First-principles data

TiSi2 in #70, random distribution of silicon vacancies, mean over directions with stationary atoms, defect-to-lattice-site ratio 2.9:100, or 4% of the silicon positions / LDA + Kubo-Greenwood on PBEsol geometries (remark: not checked against measurements) / residual resistivity 64.8 μΩ cm / residual resistivity per defect concentration 23 μΩ cm per % of sites
HfAl3 in #139, Hf randomly substituted for Al, D0_22 phase, defects on 8% of Al sites, or 6.2 per 100 total sites, no lattice vibrations, isotropic average / PBEsol + Kubo-Greenwood (remark: not checked against measurements; spin-orbit coupling, which is left out, would probably raise it) / residual resistivity 143 μΩ cm / residual resistivity per defect concentration 23 μΩ cm per % of sites